Simulation summary

- SrLa2Pd4Ge4 (Immm): HSE06 theoretical band gap 0.00 eV
- Ti3MnRh2Ga3 (P-62m): r²SCAN colour CIELAB (L*) 80, colour CIELAB (a*) -1, colour CIELAB (b*) 4, colour CIELAB (C*) 4
- Pt5ZnGe (P4/mmm): r²SCAN formation energy -0.38 eV per atom
- YSc2Al (Immm): r²SCAN shear modulus 41.6 GPa, Young's modulus 101 GPa, Poisson ratio 0.22, density 3.51 g/cm³, hydrostatic bulk modulus 60.7 GPa, universal anisotropy index 0.88
- Cs3Cu3As2 (R-3m): HSE06 theoretical least direct gap 2.05 eV, theoretical band gap with spin-orbit coupling 2.02 eV
- FeRh8 (I4/mmm): r²SCAN formation energy -0.02 eV per atom
- CaCuGa (Imm2): r²SCAN width of hyperbolic range 0.00 eV, mean interband ε2 from 800 to 2500 nm 30
- C7H8O9PbS (P-1): r2SCAN+rVV10 shear modulus 10.5 GPa, Young's modulus 28.1 GPa, Poisson ratio 0.33, density 3.10 g/cm³, hydrostatic bulk modulus 20.0 GPa, universal anisotropy index 12
- Ba2InAsSe5 (Cmc2_1): r2SCAN+rVV10 hole mass (along a) 0.44 m_e, hole mass (along c) 0.63 m_e
- HoNi2B2 (C2/c): r²SCAN colour CIELAB (L*) 76, colour CIELAB (a*) -2, colour CIELAB (b*) 6, colour CIELAB (C*) 6
- Zr3Rh4Sn (Pm): r²SCAN reflectance (450 nm) 49 %, reflectance (550 nm) 52 %, reflectance (633 nm) 49 %, reflectance (650 nm) 50 %
- zirconium chloride (ZrCl4) (Pca2_1): r2SCAN+rVV10 hole mass (along b) 2.9 m_e, hole mass (along c) 8.8 m_e, hole mass (along a) 40 m_e
- Ti3In (Pm-3n): r²SCAN states at the Fermi level per eV per atom of its element (Ti 3d) 1.30, states at the Fermi level per eV per atom of its element (In 5s) 0.015, states at the Fermi level per eV per atom of its element (In 5p) 0.29
- Y8Ge3TeSe4 (R-3m): r2SCAN+rVV10 field gradient Vzz (Ge) -1.00 ×10²¹ V/m², field gradient's asymmetry (Ge) 0.47, quadrupole coupling size (Ge) 4.76 MHz, highest NQR line (Ge) 0.778 MHz, field gradient Vzz (Te) 2.74 ×10²¹ V/m², field gradient's asymmetry (Te) 0.00
- CsAlP2Se3S4 (C2): r2SCAN+rVV10 shifted to the HSE06 gap onset of direct absorption at 1 per μm 2.96 eV, theoretical onset above band gap 0.01 eV, onset of direct absorption at 10 per μm 3.26 eV, direct absorption at 589 nm 0.00 per μm, efficiency of an ideal solar cell 0.5 μm thick by direct absorption 4.9 %
- ordered Zr0.75Ti0.25S2 (R-3m): HSE06 theoretical band gap 1.30 eV